Calculated properties

Calculations on MgIrRuNiC (space group Pmmm, #47) with HSE06 yield a mean density of states in a window of roughly ±0.2 eV centred on E_F of 0.613 states/eV per atom.

With r2SCAN, we obtain for MgTaPd6 (space group P4/mmm, #123) a mean density of states in a window of roughly ±0.2 eV centred on E_F of 0.420 states/eV per atom, a G_H of 75.38 GPa, a VRH Young's modulus of 197.5 GPa, a C11 of 242.0 GPa, a C12 of 149.6 GPa and a C13 of 138.9 GPa.

Calculations on CoZn (space group Pmmn) with vdW-DF-cx yield a mean density of states in a window of roughly ±0.2 eV centred on E_F of 0.670 states/eV per atom, a Fermi-surface average of v_F of 3.278 10⁵ m/s, a spin polarization P close to the Fermi level of -35.55 % and a highest spin magnetic moment among all atomic sites of 1.245 Bohr magnetons.

Calculations on Hf4Ru3Zn (space group P4/mmm, #123) (at 4 GPa) with HSE06 yield a mean density of states in a window of roughly ±0.2 eV centred on E_F of 0.148 states/eV per atom.